[r2SCAN with spin–orbit coupling] Fe2Sb (space group P4/nmm, tetragonal): MCA constant = -2.19 MJ/m³, MAE = -0.33 meV per magnetic atom
[r2SCAN+rVV10] C12H12AgN3O5 (space group P-1, triclinic): B/G = 2.53, longitudinal sound velocity = 3.58 km/s, shear-wave speed c_s = 1.82 km/s, Debye-averaged speed of sound = 2.04 km/s, θ_D = 290 K, minimum phonon thermal conductivity = 0.91 W/m-K
[DFT-r2SCAN] Mg7Rh2In2 (space group Immm, orthorhombic): L* (CIELAB colour) = 81, CIELAB a* = 0.00, b* value = -2, colour coordinate C* (CIELAB) = 2
[r2SCAN+U shifted to the HSE06 gap] SrFe3(PO4)3 (space group Imma): long-wavelength limit of the optical refractive index n_∞ = 1.80, high-frequency dielectric constant = 3.24, index of refraction at 589 nm = 1.90, Δn (long-wavelength limit) = 0.054, birefringence value (Δn) at λ = 589 nm = 0.169, direct absorption edge (α = 1 μm⁻¹) = 2.34 eV
[r2SCAN+U+rVV10] NH4Ni(HCO2)Cl2 (space group C2/c): K_0 = 28 GPa
[r2SCAN shifted to the HSE06 gap with spin–orbit coupling] KNa2BiBr6 (space group R3): n(E ⊥ c) at 589 nm = 2.05, refractive index along the c axis at 589 nm = 2.04
[DFT-r2SCAN] La2TiPd9 (space group P4/mmm, tetragonal): stiffness matrix element C11 = 202 GPa, stiffness matrix element C12 = 103 GPa, stiffness matrix element C13 = 103 GPa, stiffness matrix element C33 = 200 GPa, stiffness matrix element C44 = 57.1 GPa, stiffness matrix element C66 = 62.7 GPa
[r2SCAN+rVV10] Sr3Al2Sb4 (space group C2/c, monoclinic): cell volume per atom = 32.4 Å³/atom
[r2SCAN+rVV10] In2(C2O4)3·6H2O (space group P21/c, monoclinic): cell volume per atom = 9.4 Å³/atom
[DFT-r2SCAN] Zr6NbIn5 (space group Cmmm, orthorhombic): average Zr Bader charge = 0.89 e, average Nb Bader charge = -0.47 e, average In Bader charge = -0.97 e
[DFT-r2SCAN] ScCo5 (space group P6/mmm): net magnetic moment μ = 1.31 Bohr magnetons per atom
[r2SCAN+U] CaVSi4O11 (space group Pna21, orthorhombic): net magnetic moment μ = 0.00 Bohr magnetons per atom
[DFT-r2SCAN] Mg (space group R-3m): E_form = 0.01 eV/atom
[r2SCAN+U] Ba2MnF6 (space group P-3m1, trigonal): Ba 5p electron count per atom (filled states) = 5.9, mean energy of the filled barium 5p states measured from the valence band edge = -11.53 eV, Mn 3d electron count per atom (filled states) = 5.2, mean energy of the filled manganese 3d states measured from the valence band edge = -1.81 eV, F 2p electron count per atom (filled states) = 5.8, mean energy of the filled fluorine 2p states measured from the valence band edge = -4.05 eV
[r2SCAN+rVV10] C7H9NO3 (space group P21/c, monoclinic): calculated band gap E_g = 3.54 eV
[r2SCAN+rVV10] SnS (space group P-1, triclinic): ΔE_hull = 17 meV atom⁻¹, atomization energy per atom = 3.78 eV/atom, ρ_calc = 5.05 g/cm³, formation energy per atom including spin-orbit coupling = -0.494 eV/atom [experiment: SnS (Pnma): cohesive energy 682 kJ/mol (heats of formation), formation enthalpy -100 kJ/mol (298 K); SnS (orthorhombic, Pnma): density 5.2 g/cm³]
[DFT-r2SCAN] Hf5NbRu4 (space group P4/mmm, tetragonal): Hf 5d partial density of states at the Fermi level per eV per Hf atom = 0.33, Nb 4d partial density of states at the Fermi level per eV per Nb atom = 0.99, Ru 4d partial density of states at the Fermi level per eV per Ru atom = 0.15
[DFT-r2SCAN] RhCuSi (space group P4/nmm, tetragonal): Rh 4d electron count per atom (filled states) = 8.5, normalized first moment of the occupied Rh 4d projected density of states about E_F = -3.30 eV, Cu 3d electron count per atom (filled states) = 9.7, normalized first moment of the occupied Cu 3d projected density of states about E_F = -4.30 eV, Si 3p electron count per atom (filled states) = 2.9, normalized first moment of the occupied Si 3p projected density of states about E_F = -5.04 eV
[DFT-r2SCAN] MgAl5 (space group P1, triclinic): interband imaginary permittivity ε″ at 3 eV = 4.6, interband imaginary permittivity ε″ at 5 eV = 1.0
[DFT-r2SCAN] NiRh2Sn4 (space group R-3m, rhombohedral): Sn 5p electron count per atom (filled states) = 2.5, normalized first moment of the occupied Sn 5p projected density of states about E_F = -3.40 eV
[DFT-r2SCAN] Ba5Pt2Zn5 (space group C2/m, monoclinic): plasma frequency ω_p = 2.72 eV, root-mean-square Fermi velocity = 3.62 ×10⁵ m/s, ρ_0λ product = 26.2 ×10⁻¹⁶ Ω m², minimum unscreened plasma frequency = 2.46 eV, largest principal value of ω_p = 2.85 eV, ρ × λ (best axis) = 23.6 ×10⁻¹⁶ Ω m²
[DFT-r2SCAN] Mg5Rh4Ag (space group P4/mmm, tetragonal): Rh 4d electron count per atom (filled states) = 8.9, normalized first moment of the occupied Rh 4d projected density of states about E_F = -1.81 eV, Ag 4d electron count per atom (filled states) = 9.9, normalized first moment of the occupied Ag 4d projected density of states about E_F = -5.44 eV
[r2SCAN+rVV10] TlBiHgCl6 (space group P-31c, trigonal): calculated E_g^dir = 2.93 eV, calculated band-gap energy (incl. SOC) = 2.69 eV
[r2SCAN+rVV10] Ba7B4S13 (space group C2/c, monoclinic): hole effective mass along a direction 8° from [101] = 10 mₑ, hole effective mass along a direction 8° from [10−1] = 17 mₑ, b-axis hole mass m_h,b = 20 mₑ